DFT results

CaMg2Bi2 in P-3m1
functional: WC
remark: doubtful: it includes the strain energy of another functional's geometry
enthalpy of formation: -0.59 eV/atom

TaMo in No. 65, under biaxial strain of +0.8% in the (001) plane
functional: GGA-PBEsol
electronic density of states near the Fermi level (within about 0.2 eV): 0.683 states/eV per atom
Fermi-surface average of v$_{F}$: 6.862 10⁵ m/s
strain energy per atom: 2.196 meV per atom
average in-plane stress (tensile positive): 2.518 GPa

K2LaLuS4 in C2/m
functional: GGA-PBE
mean bond length between the K site and its 6 nearest neighbours: 3.240 angstrom

ordered Sb$_{2.5}$PAs$_{2.5}$Al in No. 160
functional: GGA-PBEsol
calculated energy band gap: 0.00 eV